Calculated properties

According to r2SCAN, Hf2 O12 P2 W1 [#60] has a me*[001] of 1.2 m0 and an electron m* (∥ b) of 40 m0. According to r2SCAN+U, Cr1 F8 In2 [#12] has an electron m* (∥ b) of 0.48 m0, an electron m* at 4° relative to the a axis of 0.52 m0 and an electron effective mass at 4° from the normal to the ab plane of 0.58 m0. According to r2SCAN, Ca2CmSbO6 [#7] has an electron effective mass me* at 24° to [101] of 0.65 m0, an electron m* (∥ b) of 0.68 m0 and an electron effective mass me* at 12° to [10−1] of 0.69 m0. According to r2SCAN+rVV10, C16H17NO4S2 [#2] has an electron m* at 2° relative to the a axis of 0.94 m0, a conduction-band effective mass at 15° to the b direction of 5.1 m0 and an electron effective mass at 2° from the normal to the ab plane of 38 m0. At the r2SCAN+U level, Ca1 Fe1 O6 Po1 [#163] shows an electron effective mass in the ab plane of 2.8 m0 and a me*[001] of 5.6 m0. At the r2SCAN+rVV10 level, Y4AgBiS8 [R3m] shows an electron effective mass in the ab plane of 0.72 m0 and a me*[001] of 0.88 m0. At the r2SCAN level, BiCmO2Cl2 [#99] shows an electron effective mass in the ab plane of 0.32 m0 and a me*[001] of 0.36 m0. According to r2SCAN+rVV10, As2 Mn1 S4 [#12] has an electron m* (∥ b) of 0.17 m0, an electron m* at 7° relative to the a axis of 1.8 m0 and an electron effective mass at 7° from the normal to the ab plane of 12 m0. According to r2SCAN, Na4IrO5 [P-1] has an electron effective mass at 8° from the normal to the ab plane of 10 m0, an electron m* at 21° relative to the a axis of 43 m0 and a conduction-band effective mass at 12° to the b direction of 47 m0. According to r2SCAN, AcSF [P4/nmm] has an electron effective mass in the ab plane of 0.34 m0 and a me*[001] of 0.95 m0. At the r2SCAN+rVV10 level, B2 Mo1 O12 Pb6 [#63] shows a me*[001] of 0.65 m0, an electron m* (∥ b) of 0.98 m0 and an effective electron mass in the a direction of 1.1 m0. According to r2SCAN, As1 Be1 Li1 [#129] has an electron effective mass in the ab plane of 0.23 m0 and a me*[001] of 2.5 m0. At the r2SCAN+rVV10 level, Ca1 Cl8 Mg2 Sn1 [#10] shows an effective mass mn* for electrons 11° away from the c axis of 1.2 m0, a me* at 11° from the (100) plane normal of 1.8 m0 and an electron m* (∥ b) of 30 m0. According to r2SCAN, F8 Na1 Tl3 Zn2 [#164] has an electron effective mass in the ab plane of 0.73 m0 and a me*[001] of 0.50 m0. At the r2SCAN+U level, Co2 O8 Os1 Pa1 [#65] shows an effective electron mass in the a direction of 1.1 m0, an electron m* (∥ b) of 1.7 m0 and a me*[001] of 5.4 m0. According to r2SCAN, La2 O13 P4 [#15] has an effective electron mass in the a direction of 48 m0.